At the r2SCAN level, SrPtSeO6 [#149] shows a bulk modulus K of 117 GPa.